First-principles data

We ran r2SCAN on MgRu₂Sn in P4/mmm and found that its reflectance (450 nm) is 50 %, its reflectance (550 nm) is 42 %, its reflectance (633 nm) is 32 % and its reflectance (650 nm) is 32 %.
When V₃Au₂ in I4/mmm is calculated with r2SCAN, the reflectance (450 nm) is 60 %, the reflectance (550 nm) is 61 %, the reflectance (633 nm) is 57 % and the reflectance (650 nm) is 57 %.
When YAg₂Al₅ in Immm is calculated with r2SCAN, the reflectance (450 nm) is 66 %, the reflectance (550 nm) is 64 %, the reflectance (633 nm) is 63 % and the reflectance (650 nm) is 63 %.
We ran r2SCAN on CaLaMg₂Ge₂ in P3̄m1 and found that its reflectance (450 nm) is 45 %, its reflectance (550 nm) is 46 %, its reflectance (633 nm) is 45 % and its reflectance (650 nm) is 45 %.
When YZnSi in P6₃/mmc is calculated with r2SCAN, the reflectance (450 nm) is 42 %, the reflectance (550 nm) is 49 %, the reflectance (633 nm) is 48 % and the reflectance (650 nm) is 47 %.
When Sr3Ni4Zn2 in C2/m is calculated with r2SCAN, the reflectance (450 nm) is 52 %, the reflectance (550 nm) is 54 %, the reflectance (633 nm) is 54 % and the reflectance (650 nm) is 54 %.
We ran r2SCAN on HfCrAs₂ in P3̄m1 and found that its reflectance (450 nm) is 42 %, its reflectance (550 nm) is 39 %, its reflectance (633 nm) is 44 % and its reflectance (650 nm) is 45 %.
We ran r2SCAN on MgRh₃ in Imm2 and found that its reflectance (450 nm) is 70 %, its reflectance (550 nm) is 71 %, its reflectance (633 nm) is 70 % and its reflectance (650 nm) is 70 %.
When Y3Ni2IrIn3 in P-62m is calculated with r2SCAN, the reflectance (450 nm) is 51 %, the reflectance (550 nm) is 50 %, the reflectance (633 nm) is 49 % and the reflectance (650 nm) is 49 %.
We ran r²SCAN+rVV10 on La₆GeAs₂Se₃ in C2/m and found that its reflectance (450 nm) is 30 %, its reflectance (550 nm) is 26 %, its reflectance (633 nm) is 24 % and its reflectance (650 nm) is 24 %.
When Ti2Co2Zn in P4/mbm is calculated with r2SCAN, the reflectance (450 nm) is 54 %, the reflectance (550 nm) is 55 %, the reflectance (633 nm) is 57 % and the reflectance (650 nm) is 57 %.
When Mn2FeGa in Fm-3m is calculated with r2SCAN, the reflectance (450 nm) is 46 %, the reflectance (550 nm) is 51 %, the reflectance (633 nm) is 53 % and the reflectance (650 nm) is 54 %.
We ran r²SCAN+rVV10 on Ca₃Cu₂Ge₂P₄ in P3̄m1 and found that its reflectance (450 nm) is 46 %, its reflectance (550 nm) is 45 %, its reflectance (633 nm) is 41 % and its reflectance (650 nm) is 40 %.
When Sc₃Mg₂Pd₂ in C2/m is calculated with r2SCAN, the reflectance (450 nm) is 48 %, the reflectance (550 nm) is 55 %, the reflectance (633 nm) is 57 % and the reflectance (650 nm) is 56 %.
When La₂YCoIn in P4/mmm is calculated with r2SCAN, the reflectance (450 nm) is 51 %, the reflectance (550 nm) is 47 %, the reflectance (633 nm) is 50 % and the reflectance (650 nm) is 49 %.
When YCuAl2 in R-3m is calculated with r2SCAN, the reflectance (450 nm) is 55 %, the reflectance (550 nm) is 54 %, the reflectance (633 nm) is 54 % and the reflectance (650 nm) is 54 %.
When Rh2ZnB in R3m is calculated with r2SCAN, the reflectance (450 nm) is 45 %, the reflectance (550 nm) is 46 %, the reflectance (633 nm) is 46 % and the reflectance (650 nm) is 47 %.
We ran r2SCAN on Hf₂GaAs₃ in P4̄m2 and found that its reflectance (450 nm) is 46 %, its reflectance (550 nm) is 40 %, its reflectance (633 nm) is 42 % and its reflectance (650 nm) is 42 %.
We ran r2SCAN on Y₂RuF₂ in I4/mmm and found that its reflectance (450 nm) is 33 %, its reflectance (550 nm) is 49 %, its reflectance (633 nm) is 46 % and its reflectance (650 nm) is 47 %.
When CdP3 in Pmmn is calculated with r2SCAN, the reflectance (450 nm) is 34 %, the reflectance (550 nm) is 27 %, the reflectance (633 nm) is 38 % and the reflectance (650 nm) is 41 %.
We ran r²SCAN+rVV10 on ReOF₃ in P4₂/mnm and found that its reflectance (450 nm) is 15 %, its reflectance (550 nm) is 36 %, its reflectance (633 nm) is 36 % and its reflectance (650 nm) is 36 %.
When ZrP2 in I4/mcm is calculated with r2SCAN, the reflectance (450 nm) is 47 %, the reflectance (550 nm) is 44 %, the reflectance (633 nm) is 41 % and the reflectance (650 nm) is 41 %.
We ran r2SCAN on Pd₈Al₂Se in C2/m and found that its reflectance (450 nm) is 48 %, its reflectance (550 nm) is 53 %, its reflectance (633 nm) is 55 % and its reflectance (650 nm) is 55 %.
We ran r2SCAN on Sr₂AuSn₃ in Cm and found that its reflectance (450 nm) is 56 %, its reflectance (550 nm) is 54 %, its reflectance (633 nm) is 53 % and its reflectance (650 nm) is 53 %.
We ran r2SCAN on Ag₄Zn₃ in P6/mmm and found that its reflectance (450 nm) is 71 %, its reflectance (550 nm) is 72 %, its reflectance (633 nm) is 73 % and its reflectance (650 nm) is 72 %.
We ran r2SCAN on Ti5InGa4 in P4/mmm and found that its reflectance (450 nm) is 46 %, its reflectance (550 nm) is 48 %, its reflectance (633 nm) is 49 % and its reflectance (650 nm) is 50 %.
When La2ScIr4As3 in P-4m2 is calculated with r2SCAN, the reflectance (450 nm) is 48 %, the reflectance (550 nm) is 42 %, the reflectance (633 nm) is 46 % and the reflectance (650 nm) is 46 %.
When LaPt₁₀Bi in Pmmm is calculated with r2SCAN, the reflectance (450 nm) is 59 %, the reflectance (550 nm) is 61 %, the reflectance (633 nm) is 63 % and the reflectance (650 nm) is 64 %.
We ran r2SCAN on Zr₃InN in C2/m and found that its reflectance (450 nm) is 52 %, its reflectance (550 nm) is 52 %, its reflectance (633 nm) is 52 % and its reflectance (650 nm) is 52 %.
We ran r2SCAN on ordered SrMg₀.₅Zn₁.₅Si₂ in P4̄m2 and found that its reflectance (450 nm) is 52 %, its reflectance (550 nm) is 44 %, its reflectance (633 nm) is 44 % and its reflectance (650 nm) is 44 %.
We ran r²SCAN+rVV10 on Sb₈Se₃ in R3̄m and found that its reflectance (450 nm) is 65 %, its reflectance (550 nm) is 66 %, its reflectance (633 nm) is 62 % and its reflectance (650 nm) is 61 %.
We ran r²SCAN+rVV10 on La2SnTe in R-3m and found that its reflectance (450 nm) is 36 %, its reflectance (550 nm) is 37 %, its reflectance (633 nm) is 37 % and its reflectance (650 nm) is 37 %.